1. Nb4CN2 (I4/mmm): PET-MAD-S 1.6 (machine-learned potential) formation energy -0.99 eV per atom
2. corundum-type Cr2O3, -2.25% uniaxial deformation along [0001], cell otherwise fixed: MACE-MPA-0 (machine-learned potential) energy relative to the unstrained cell 5.228 meV/atom, uniaxial stress, positive in tension -7.475 GPa
3. α-SnO (P4/nmm): rev-vdW-DF2 theoretical smallest direct gap 2.041 eV [experimental value: smallest direct gap 2.27 eV]
4. 3R-MoS2: r²SCAN theoretical smallest direct gap 1.895 eV
5. GaInS2 (P-6m2): PBE+D3(BJ) hole mass (harmonic mean over directions) 0.366 m_e, shear modulus (Hill average) 17.71 GPa, Young's modulus (Hill average) 44.77 GPa, elastic constant C11 87.40 GPa, elastic constant C12 26.77 GPa
6. Pt4SiGe3 (Pm): MACE-MPA-0 (machine-learned potential) (remark: without LO-TO splitting) highest zone-center phonon frequency 338 cm⁻¹
7. NiHfGe (Pnma): PBE net magnetic moment 0.00 μB per atom
8. PI3 (R-3), at a pressure of 8 GPa: r2SCAN+D3(BJ) hole mass (harmonic mean over directions) 0.447 m_e